Simulation summary

Q: What does r2SCAN+rVV10 give for one CO2 molecule in PSG with a 1:8 P:Si atomic ratio (modeled as Si32P4O74) (remark: not checked against measurements; the glass is a bond-switching model; in some cells what the saddle joins is unconfirmed, or the barrier is only a lower bound for its path)?
A: The 5-cell median of the bottleneck energy on the easiest permeation path through the glass, relative to the permeant in vacuum is 0.64 eV, the ZPVE-corrected permeation energy barrier (top of the easiest percolation path through the glass, free gas taken as zero, median over 5 cells) is 0.69 eV, the median diffusion barrier over 5 cells (highest point on the lowest-barrier path through the glass, relative to the lowest-energy site) is 1.19 eV and the E_diff incl. ZPE (top of easiest path through the glass vs. lowest site, median of 5 cells) is 1.20 eV.

Q: What does detailed balance with unit sticking on r2SCAN+rVV10//rev-vdW-DF2 give for PF3/Co(0001) (remark: the same calculation in rev-vdW-DF2 missed its lab check on binding energies)?
A: The log10 of the rate constant for desorption in s⁻¹ at 200 °C is -1.5, the log10 of the rate constant for desorption in s⁻¹ at 300 °C is 1.6 and the log10 of the rate constant for desorption in s⁻¹ at 400 °C is 3.8.

Q: What does PBE0-D3(BJ)//ωB97X-D3(BJ) give for GaH3(AsH3) → GaH2(AsH3) + H (gas phase) (remark: not checked against measurements)?
A: The D_0 is 3.29 eV.

Task: estimate the r2SCAN + Landauer transport result for the Mo/Mo2O5/Mo sandwich with bcc (110) leads and ~7 Å of melt-quenched Mo2O5 (lowest-energy structure of 3 small-cell samples, stack written from bottom to top, close-packed directions parallel) (remark: this method missed its lab check on sharp joins of pure metals; a learned potential made the glass; the film has reacted with the leads).
Answer: ASR (area-specific resistance) 8.02 fΩ m², average probability of electron reflection 90.3 % and G/A (Landauer) 0.1126 ×10¹⁵ S/m²

Q: What does harmonic transition-state theory on r2SCAN+rVV10//rev-vdW-DF2 give for the reaction Me-amd* → CH3NC(CH3)NCH2* + H* on Al/Ni-terminated NiAl(110) (Me-amd: N,N'-dimethylacetamidinate) (remark: the same calculation in rev-vdW-DF2 missed its lab check on barriers)?
A: The base-10 logarithm of the forward reaction rate constant in s⁻¹ at 200 °C is 4.0, the base-10 logarithm of the forward reaction rate constant in s⁻¹ at 300 °C is 5.5, the base-10 logarithm of the forward reaction rate constant in s⁻¹ at 400 °C is 6.5 and the log10 k_b (s⁻¹ per site, unit coverages) at 300 °C is 5.1.

Task: estimate the rev-vdW-DF2 result for surface-bound Al(CH3)3Cl on aluminum-terminated θ-CuAl2(001) (remark: some starts fell apart, so it may be short-lived).
Answer: net QTAIM charge on the adsorbate -0.91 e, work-function difference between the surface with and without the adsorbate, one adsorbate per 1.46 nm² 0.34 eV and maximum harmonic vibrational wavenumber of the adsorbate 3066 cm-1

Task: estimate the HSE06-D3(BJ)//r2SCAN+rVV10 result for the etch step F2(g) → F (on a further Si) + F (on a further Si and a further Si), with the surface's Si-Si parted (the first reaction of F2 near the Si-Si back bond of (*Si)SiF3; once the site has reacted with 2 F2) on Si(100)-(2×1):F with one F on each dimer atom (A = 1.18 nm² per surface cell) (remark: r2SCAN+rVV10 missed its lab check on barriers; a lower path may exist; another bond may react more easily; the saddle may be that of another motion).
Answer: barrier height measured from the adsorbed state 0.16 eV, apparent activation barrier relative to the separated reactants 0.11 eV, reverse activation energy 5.64 eV and maximum energy climb along the reaction path, from any state to a later one 0.16 eV

Q: What does r2SCAN + a Boltzmann size-effect model give for Nb2B3 in Cmcm, orthorhombic ((101) single crystal, in-plane transport perpendicular to [10-1], fully diffuse surface scattering (p = 0)) (remark: not checked against measurements; its bulk resistivity comes from a calculation that missed its lab check)?
A: The 295 K resistivity of a square nanowire, 5 nm × 5 nm cross-section is 46.9 μΩ-cm, the 295 K resistivity of a square nanowire, 10 nm × 10 nm cross-section is 31.5 μΩ-cm and the 295 K resistivity of a square nanowire, 20 nm × 20 nm cross-section is 23.7 μΩ-cm.

Task: estimate the LDA on r2SCAN+rVV10 geometries result for a short-circuited metal-ferroelectric-metal capacitor with (001)-oriented Pca21 ZrO2 and RuAl(110) electrodes (film: 8 cation layers, single domain, electrodes: CsCl-type RuAl strained to film, interfaces: abrupt, polarization reference: cubic fluorite) (remark: the same calculation in r2SCAN+rVV10 missed its lab check; includes any change in the interface's bonding).
Answer: Φ_n(P away from electrode) − Φ_n(P toward electrode) -0.17 eV

Task: estimate the RPBE result for Rh in Fm-3m, cubic (sheared along [001] on (110), cell otherwise free to relax) (remark: the same calculation in r2SCAN missed its lab check; in r2SCAN an instability sets in before the peak).
Answer: ideal shear strength (first maximum of the true stress) 29.1 GPa

Q: What does PBEsol on rescaled r2SCAN geometries give for a substrate-free layer, 1.55 nm thick, parallel to the (111) plane of NiSi2 in Fm-3m, cubic (15 atomic layers thick, terminated on each side by Si 0.78 Å above the next Ni plane before relaxation, current in the [1-21] direction at 300 K) (remark: not checked against measurements)?
A: The ballistic Landauer conductance per unit width at μ − E_F = -0.2 eV is 8.24 G₀/nm, the ballistic Landauer conductance per unit width at μ − E_F = -0.1 eV is 8.98 G₀/nm, the ballistic Landauer conductance per unit width at μ − E_F = +0.1 eV is 10.7 G₀/nm and the ballistic Landauer conductance per unit width at μ − E_F = +0.2 eV is 10.7 G₀/nm.

Q: What does ωB97M-V//r2SCAN+rVV10 give for MoO2Cl2 adsorbed on Ge(100)-(2×1), with one Cl on each dimer atom (coverage 0.78 per nm², intact) (remark: not checked against measurements)?
A: The adsorption energy, defined as E(adsorbate/surface) − E(surface) − E(free adsorbate) is -0.47 eV.